Computed values

Compound, Space group, Case, Functional, Remark, Result
LaNiSn2, "Cmcm, no. 63", "+1.6% biaxial strain in (001), no Poisson relaxation", r2SCAN, -, mean distance to the nearest neighbour 2.765 Å; shortest distance from Ni to its first shell of neighbours 2.512 Å; longest distance from Ni to its first shell of neighbours 2.621 Å
Fe3S4, R-3m, -, rVV10, doubtful, mean distance to the nearest neighbour 2.275 Å; mean distance from the Fe site to its first shell of neighbours 2.291 Å
LaCo2SiN, "Cmcm, no. 63", cell parameters taken from LaMn2SiN, r2SCAN, -, mean distance to the nearest neighbour 2.195 Å; mean distance from the Co site to its first shell of neighbours 1.928 Å
germanium(IV) oxide, "Ama2, no. 40", -, r2SCAN, doubtful: two programs disagree under PBEsol, mean distance to the nearest neighbour 1.746 Å
orthorhombic nickel monogermanide, -, "+2% biaxial strain in (001), no Poisson relaxation", r2SCAN, -, mean distance to the nearest neighbour 2.346 Å; shortest distance from Ni to its first shell of neighbours 2.346 Å; longest distance from Ni to its first shell of neighbours 2.845 Å
YAg2Ga2, "I4/mmm, no. 139", cell parameters taken from YAg2Si2, r2SCAN, -, mean distance to the nearest neighbour 2.593 Å; mean distance from the Ga site to its 5 nearest neighbours 2.519 Å
LaCoGe3, "I4mm, no. 107", "+2% biaxial strain in (001), no Poisson relaxation", r2SCAN, -, mean distance to the nearest neighbour 2.516 Å; shortest distance from Co to its first shell of neighbours 2.307 Å; longest distance from Co to its first shell of neighbours 2.385 Å
Sr3Hf2Se7, "I4/mmm, no. 139", cell parameters taken from Ba3Hf2Se7, HSE06, -, mean distance to the nearest neighbour 2.791 Å; mean distance from the Sr site to its first shell of neighbours 3.570 Å
CuGaClBr3, "P1, no. 1", -, PBEsol, doubtful, mean distance to the nearest neighbour 2.295 Å
Ba2SnZr3O9, "P4/mmm, no. 123", cell parameters taken from Pb2SnZr3O9, r2SCAN, -, mean distance to the nearest neighbour 2.245 Å; mean distance from the Ba site to its 12 nearest neighbours 2.946 Å
Ba3GeAlSn2, Imm2, "-4.5% uniaxial strain along [100], other dimensions held", r2SCAN, -, mean distance to the nearest neighbour 3.002 Å; shortest distance from Al to its first shell of neighbours 2.488 Å; longest distance from Al to its first shell of neighbours 2.662 Å
Cd2ZnS2Te, "P3m1, no. 156", "uniaxially strained by +1.5% along [1-100], zero transverse strain", r2SCAN, -, mean distance to the nearest neighbour 2.541 Å; shortest distance from S to its first shell of neighbours 2.497 Å; longest distance from S to its first shell of neighbours 2.576 Å
CuGa2S4, "P-3m1, no. 164", cell parameters taken from CrGa2S4, rVV10, -, mean distance to the nearest neighbour 2.322 Å; mean distance from the Cu site to its 6 nearest neighbours 2.475 Å
GeSiO3, "P2/c, no. 13", cell parameters taken from SnSiO3, PBEsol, -, mean distance to the nearest neighbour 1.681 Å; mean distance from the Ge site to its first shell of neighbours 2.134 Å
NbCu7, Fm-3m, on the lattice of NbCo7, PBEsol, -, mean distance to the nearest neighbour 2.509 Å; mean distance from the Cu site to its 12 nearest neighbours 2.509 Å
thallium indium selenide, "I4/mcm, no. 140", cell parameters taken from TlInTe2, r2SCAN, -, mean distance to the nearest neighbour 2.907 Å; mean distance from the Se site to its 2 nearest neighbours 2.662 Å